Calculated properties

w-boron nitride, +2.25% shear, axes [11̄00] and [112̄0] / LDA / ΔE vs. the undeformed cell 3.839 meV per atom / shearing stress (τ) 9.476 GPa
Cd₂Zn₂S₃Te in No. 160, biaxially strained by -2% in the (0001) plane / SG4 / ΔE vs. the undeformed cell 6.449 meV per atom / average in-plane normal stress (+ tensile, − compressive) -2.058 GPa
GaAl₂NP₂ in No. 156, biaxially strained by -0.5% in the (0001) plane / PBEsol / ΔE vs. the undeformed cell 0.584 meV per atom / average in-plane normal stress (+ tensile, − compressive) -1.052 GPa
InGaN2 in I-42d, -1% biaxial strain in the (001) plane / r2SCAN / ΔE vs. the undeformed cell 1.700 meV per atom / average in-plane normal stress (+ tensile, − compressive) -1.962 GPa
chalcopyrite CdGeP2 in I-42d, -1% biaxial strain in the (110) plane / MACE-MPA-0 (machine-learned potential) / ΔE vs. the undeformed cell 1.461 meV per atom / average in-plane normal stress (+ tensile, − compressive) -1.009 GPa
rhombohedral perovskite lanthanum gallium oxide, biaxially strained by +3.6% in the (0001) plane / r2SCAN / ΔE vs. the undeformed cell 35.26 meV per atom / average in-plane normal stress (+ tensile, − compressive) 12.69 GPa
CuNbO₃ in No. 12, biaxially strained by -1% in the (001) plane / PBEsol / ΔE vs. the undeformed cell 0.707 meV per atom / average in-plane normal stress (+ tensile, − compressive) -0.823 GPa
RbLiBr₂ in No. 71, ε = +1.5% along [100], all other strain components zero / r2SCAN / ΔE vs. the undeformed cell 0.653 meV per atom / uniaxial stress (+ tensile, − compressive) 0.437 GPa
TiNiGe in No. 62, uniaxially strained by +1% along [010] / MACE-MPA-0 (machine-learned potential) / ΔE vs. the undeformed cell 0.596 meV per atom / uniaxial stress (+ tensile, − compressive) 1.345 GPa
cinnabar cadmium(II) telluride, biaxially strained by +1.2% in the (101̄0) plane / PBEsol / ΔE vs. the undeformed cell 1.879 meV per atom / average in-plane normal stress (+ tensile, − compressive) 0.819 GPa
CuAlSe2 in P42/m, +0.75% biaxial strain in the (001) plane / r2SCAN+rVV10 / ΔE vs. the undeformed cell 0.338 meV per atom / average in-plane normal stress (+ tensile, − compressive) 0.281 GPa
Sb₂SO₆ in No. 15, biaxially strained by -0.75% in the (010) plane / r2SCAN / ΔE vs. the undeformed cell 0.257 meV per atom / average in-plane normal stress (+ tensile, − compressive) -0.397 GPa